{"compound": "tetragonal (P42/nmc) ZrO2 co-doped with 6.25 at.% La and 6.25 at.% Nb (cation basis)", "system": "zero external stress, random alloy modelled by one Zr28La2Nb2O64 SQS", "method": "r2SCAN+rVV10", "effective coordination number around La": 7.9, "average bond length of La [Å]": 2.414, "effective coordination number around Zr": 6.6, "average bond length of Zr [Å]": 2.153, "effective coordination number around Nb": 4.3, "average bond length of Nb [Å]": 1.919}
{"compound": "the reaction CH2C(CH)OH* → CH2C(CH)O* + H* on Cu(111)", "method": "rev-vdW-DF2", "remark": "this method missed its lab check", "forward activation barrier from the adsorbed reactant [eV]": 1.29}
{"compound": "CH2(ads) → CH(ads) + H(ads) on the W(110) surface", "method": "RPBE//rev-vdW-DF2", "remark": "not checked against measurements", "reaction energy E_rxn, non-interacting separate adsorbates [eV]": -0.92}
{"compound": "surface reaction Ti(C2H5)(CH3)Cl2* → Ti(C2H4)(CH3)Cl2* + H* on the Al-terminated γ-TiAl(110) surface", "method": "optB88-vdW//rev-vdW-DF2", "remark": "this method puts whole depositions too far uphill", "reaction energy E_rxn, non-interacting separate adsorbates [eV]": 0.08}
{"compound": "an N vacancy near the interface of Si3N4 on the polar faces of Al0.25Ga0.75N", "system": "2.3 Å into the amorphous Si3N4 from interface 2, the N face, (000-1), of Al0.25Ga0.75N against Si3N4, at a site bonded to 3 Si", "method": "HSE", "remark": "one site in one model; the defect moves or rebonds away from this site; this method missed its lab check", "A_iso(29Si) of the atom with the highest spin population, q = -2 [MHz]": -1085.5}
{"compound": "gas-phase reaction [ZnMe(OH)]2 → 2 ZnMe(OH)", "method": "PBE0-D3(BJ)", "remark": "not checked against measurements", "enthalpy change of dissociation at 298 K [kJ mol⁻¹]": 133.6, "ΔS of reaction at T = 298 K and p = 1 bar [J/(mol K)]": 161}
{"compound": "HfO2 (amorphous, 6.7 surface OH per nm²)", "system": "C atom (bonded to 3 H and Ga; one of 3 alike) of intact adsorbed GaMe3, adsorbed at a surface density of 0.84 × 10¹⁴ per cm²", "method": "HSE06 ΔSCF on r2SCAN+rVV10 geometries", "remark": "its lab check passed, but had no case like this; one small patch, and a learned potential made the glass", "BE(C 1s) relative to E_vac of the surface prior to adsorption (single-line experimental calibration) [eV]": 287.50}
{"compound": "V + Cd system (two neutral atoms in free space)", "system": "CM-frame energies, classical scattering off the repulsive wall of the lowest electronic state found", "method": "scalar-relativistic r2SCAN", "remark": "not checked against measurements", "cross section for momentum transfer at an energy of 100 eV [Å²]": 4.30, "cross section for momentum transfer at an energy of 300 eV [Å²]": 2.59, "cross section for momentum transfer at an energy of 1000 eV [Å²]": 1.40, "cross section for momentum transfer at an energy of 3000 eV [Å²]": 0.730}
{"compound": "(001) slab in vacuum with 6 cation layers cleaved from bulk θ-Al2O3 (space group C2/m)", "system": "2×1 slab supercell, top and bottom each binding 3 HF per 34 Å² cell, (hkl) in the 11.8 × 2.9 × 5.6 Å setting", "method": "r2SCAN+rVV10", "remark": "not checked against measurements", "⟨d_bond⟩ in cation layer 1 from the surface (both faces averaged) [Å]": 1.825, "⟨d_bond⟩ in cation layer 2 from the surface (both faces averaged) [Å]": 1.850, "⟨d_bond⟩ in cation layer 3 from the surface (both faces averaged) [Å]": 1.850}
{"compound": "O(2×2)/Ru(0001) surface with hcp-site O at 1/4 ML coverage", "system": "C atom (bonded to 2 H and O, and to Ru of the surface) of intact adsorbed HCHO, adsorbed at a surface density of 0.99 × 10¹⁴ per cm²", "method": "PBEsol ΔSCF on r2SCAN+rVV10 geometries", "C 1s core-level binding energy (CLBE, Fermi-level reference, aligned to one measured peak) [eV]": 284.16}
{"compound": "first intermediate on the reaction profile for Si-Ge bond breaking in water with HF as the etchant (SiGe represented by the Si(GeH3)3-GeH3 cluster)", "system": "3 further explicit waters, etchant at 1 mol/L, associative path; at this point: adduct", "method": "ωB97M-V/SMD//B3LYP-D4", "WBI of the Si–Ge bond to the leaving group": 0.95, "intrinsic atomic orbital partial charge on the central silicon atom [e]": 0.34, "IAO charge on the leaving Ge [e]": 0.22, "new-bond Si–F Wiberg index": 0.26}
{"compound": "Ti5Si3", "space_group": "P63/mcm", "system": "neutral Ti vacancy", "method": "RPBE on r2SCAN geometries", "remark": "not checked against measurements", "formation energy referenced to bulk Ti [eV]": 2.67}
{"compound": "non-crystalline In-Zn oxide with In and Zn in a 1:1 molar ratio", "method": "r²SCAN", "remark": "a learned potential made the glass", "mean q_Bader(In) [e]": 1.92, "mean q_Bader(Zn) [e]": 1.29, "mean q_Bader(O) [e]": -1.28}
{"compound": "bilayer of WSSe (S-W-Se from the bottom) on MoSSe (S-Mo-Se from the bottom) in AbA BaB stacking", "system": "sites labeled bottom to top, uppercase for anions and lowercase for cations, strained to the same lattice parameter", "method": "rev-vdW-DF2", "remark": "not checked against measurements", "electrostatic potential difference (vacuum above minus vacuum below) [mV]": 1415.6, "rigid-layer shear mode frequency [cm⁻¹]": 18.2, "ω_LBM (rigid layers) [cm⁻¹]": 31.7}
{"compound": "antipolar Pbca ZrO2 (100) slab in vacuum (6 cation layers)", "system": "indexed in a 10.1 × 5.3 × 5.1 Å basis, double-sided replacement of oxygen with NH, 1 per side per 27 Å² cell", "method": "r2SCAN+rVV10", "remark": "not checked against measurements", "average cation Bader charge in cation layer 1 from the surface (averaged over both surfaces) [e]": 2.57, "average cation Bader charge in cation layer 2 from the surface (averaged over both surfaces) [e]": 2.67, "average cation Bader charge in cation layer 3 from the surface (averaged over both surfaces) [e]": 2.68}
{"compound": "single Al adatom on a freestanding 1T-ZrS2 monolayer", "method": "rev-vdW-DF2", "remark": "a further charge may be stable", "thermodynamically stable charge state with the Fermi level at mid-gap [e]": 1}
{"compound": "NiAl", "space_group": "Pm-3m", "system": "P on Ni's site", "method": "r2SCAN + defect scattering theory", "remark": "not checked against measurements", "residual resistivity per atomic percent in the dilute limit [μΩ cm per at.%]": 8.28}
{"compound": "tetragonal (P42/nmc) HfO2:Sr with Sr at a cation-site fraction of 3.12% and compensating V_O at an O-site fraction of 1.56%", "system": "ε_xx = ε_yy = -2% referred to the polar phase's (001) plane, this phase's own lowest-energy orientation, one SQS realization, Hf31SrO63", "method": "HSE06 on r2SCAN+rVV10 geometries", "remark": "not checked against measurements; the tetragonal cell is distorted, and is tetragonal only on average", "HOMO offset relative to the polar Pca2_1 film, with levels aligned at the anions [eV]": 0.08, "conduction band minimum relative to that of the polar Pca21 film (aligned at the anions) [eV]": 0.69}
{"compound": "formation of [PbF(H2O)3]⁺ from [Pb(H2O)6]²⁺ and F⁻ in aqueous solution with release of 3 H2O", "method": "r2SCAN-D4/SMD//B3LYP-D4 with 12 explicit outer waters", "remark": "the same calculation in ωB97M-V/SMD missed its lab check; the method's mean absolute error on like measurements is 1.9 log units", "log₁₀ K_bind (25 °C)": 1.6}
{"compound": "ferroelectric Pca2_1 Hf0.5Zr0.5O2(111) film sandwiched between Ru(0001) electrodes under short-circuit conditions", "system": "6 cation planes thick, ordered alloy, at -1% biaxial strain, hcp Ru strained to fit the film, abrupt single-domain model, polarization counted from cubic fluorite, at the interface that the polarization points toward", "method": "r2SCAN+rVV10", "remark": "not checked against measurements", "interplanar distance from the film's interfacial cation layer to the nearest electrode plane [Å]": 2.82, "electrode rumpling (first atomic layer) [Å]": 0.16, "Bader charge per unit area of the electrode half nearer the interface [e/nm²]": -0.80, "average Bader charge of the film's outermost O atoms [e]": -1.28, "Δz_max of the film's O beyond its outermost cations [Å]": 0.81}
{"compound": "aqueous cleavage of the Ga-O bond of Ga(OH)2(H2O)-OZn(OH)(H2O)2 (a cluster model of an oxide of In, Ga, Zn or Sn, such as IGZO or ITO) by acid hydrolysis with H3O⁺", "system": "hydrolysis reaction, 3 additional explicit waters, etchant concentration 1 mol/L", "method": "ωB97M-V/SMD//B3LYP-D4", "remark": "this method missed its lab check; the metal has fewer neighbors than in many solids, so may react far more easily than its film; the metal may hold too few waters; ωB97M-V's barriers on metals are below measured ones; forms with a further bridge, which can be much lower, were left out", "gas-phase electronic component of the free-energy barrier at 25 °C [kJ mol⁻¹]": 75.1, "continuum solvation term of the activation Gibbs energy ΔG‡ at 25 °C [kJ mol⁻¹]": -5.0, "ZPE contribution to ΔG‡ at 25 °C [kJ mol⁻¹]": -3.1, "thermal enthalpy term ΔH‡_therm of the Gibbs energy of activation at 25 °C [kJ mol⁻¹]": -3.3, "entropic barrier −TΔS‡ at 25 °C [kJ mol⁻¹]": 6.0}
{"compound": "monoclinic HfO2 (P21/c) alloyed with Zr at 50% of the metal sites", "system": "zero external stress, random alloy modelled by one Hf16Zr16O64 SQS", "method": "r2SCAN+rVV10", "mean Born effective charge on Zr atoms [e]": 5.25, "mean Born effective charge on Hf atoms [e]": 5.19, "mean Born effective charge on O atoms [e]": -2.61}
{"compound": "amorphous InGaZnO4 with a low mass density of 5.53 g cm⁻³", "system": "O atom (bonded to 2 In and 1 Zn; 3.18 Å from the defect) at interstitial H (charge +1; as a hydroxyl; nearest metals In at 2.6 Å, Ga at 2.6 Å, In at 3.0 Å, Ga at 3.0 Å and Zn at 3.5 Å)", "method": "HSE06 on r2SCAN geometries", "remark": "such values missed their lab check; a learned potential made the glass; includes a lasting rearrangement of the glass", "C_Q(¹⁷O) [MHz]": 5.82}
{"compound": "*CH3N(CH3)CH2CH → *N(CH3)2 + *CH2CH on the Si-terminated (111) facet of CoSi2", "method": "harmonic transition-state theory on rev-vdW-DF2", "remark": "this method missed its lab check on barriers; no saddle was found on the path", "log10 k_fwd (s⁻¹) at 200 °C": 6.6, "log10 k_fwd (s⁻¹) at 300 °C": 8.3, "log10 k_fwd (s⁻¹) at 400 °C": 9.5, "log₁₀(k_−1/s⁻¹), reverse step, per site with θ = 1 for each reacting adsorbate, T = 300 °C": 8.1}